First-principles data

| Compound | Symmetry | System | Method | Unit cell dimension a [Å] | Cell parameter along the b axis [Å] | c [Å] | Crystallographic density D_x [g/cc] | Average distance from each atom to its closest neighbor [Å] | Distance from tellurium to the closest atom in its first coordination shell [Å] |
|---|---|---|---|---|---|---|---|---|---|
| Pb3Se2Te | C2/c | -2.4% biaxial strain in the (100) plane | DFT-PBE | 7.907 | 13.14 | 7.574 | 8.077 | 3.096 | 3.195 |